DFT results

[r²SCAN] SnZrMg14 (P-6m2): spectral width of the hyperbolic regime = 0.00 eV, average interband ε₂ between 800 and 2500 nm = 73
[r²SCAN] ZrRh5Si (P4/mmm): spectral width of the hyperbolic regime = 0.00 eV, average interband ε₂ between 800 and 2500 nm = 45
[r²SCAN] Ga2NiLa8 (C2/m): spectral width of the hyperbolic regime = 0.00 eV, average interband ε₂ between 800 and 2500 nm = 51
[r²SCAN] C14 Laves phase TiFe2 (P63/mmc): spectral width of the hyperbolic regime = 0.00 eV, average interband ε₂ between 800 and 2500 nm = 43